Simulation summary

C20H8S2 in P21/c, #14 (at 1.5 GPa) was studied in PET-OMAD-S+D3(BJ) (machine-learned potential) (remark: without LO-TO splitting), where its maximum zone-center phonon frequency (no LO-TO splitting) equals 3114 cm-1. ZrRuSb in P31m, #157 was studied in PET-OMat-S (machine-learned potential) (remark: without LO-TO splitting), where its maximum zone-center phonon frequency (no LO-TO splitting) equals 235 cm-1.